DFT results

Cu (space group No. 225), cleavage along a (111) plane doped with Ta at Cu sites, 4.52 Ta atoms/nm² (1 per 4 primitive surface cells), charge-neutral supercell, cleaved between atomic layers 2.06 Å apart
functional: DFT-r2SCAN
cohesive stress at a rigid separation of 2.2 Å: 3.79 GPa

Al (space group No. 225), cleavage along a (111) plane doped with Se at Al sites, 3.63 Se atoms/nm² (1 per 4 primitive surface cells), charge-neutral supercell, cleaved between atomic layers 2.30 Å apart
functional: DFT-r2SCAN
cohesive stress at a rigid separation of 0.25 Å: 6.60 GPa
cohesive stress at a rigid separation of 0.45 Å: 8.13 GPa
cohesive stress at a rigid separation of 0.5 Å: 8.19 GPa
cohesive stress at a rigid separation of 0.65 Å: 7.88 GPa
cohesive stress at a rigid separation of 0.9 Å: 6.74 GPa
cohesive stress at a rigid separation of 1.4 Å: 4.22 GPa